monoclinic lanthanum scandate (P2<sub>1</sub>/m) by PBEsol (remark: doubtful) => directionally averaged hole effective mass (harmonic mean) 2.203 m_0
cubic PdVSb (F-43m), under 2.5 GPa by MACE-MPA-0 (machine-learned potential) (remark: without LO-TO splitting) => top zone-centre optical mode 182 cm^-1
orthorhombic Sn<sub>2</sub>CuAu<sub>2</sub>Ni (Immm), under 16 GPa by HSE06 => DOS within ~0.2 eV of E<sub>F</sub> 0.283 states/eV per atom
orthorhombic NbSi (Cmcm) by PBEsol => formation energy per atom -0.6 eV/atom
tetragonal Ag<sub>3</sub>NaK<sub>4</sub>O<sub>4</sub> (I-42m) by WC (remark: doubtful) => directionally averaged hole effective mass (harmonic mean) 1.926 m_0
tetragonal Zn<sub>2</sub>NiCo (P4/mmm) by PET-OMat-S (machine-learned potential) => formation energy per atom -0.1 eV/atom
monoclinic ordered CaHf<sub>0.5</sub>Zr<sub>0.5</sub>P<sub>2</sub> (P2/m) by r2SCAN => average nearest-neighbor distance around P (CN = 6) 2.769 angstrom
cubic AlCoMnTa (F-43m), under 3 GPa by PBEsol (remark: doubtful: the gap is so narrow that the bands may be crossed or inverted) => computed energy band gap 0.1 eV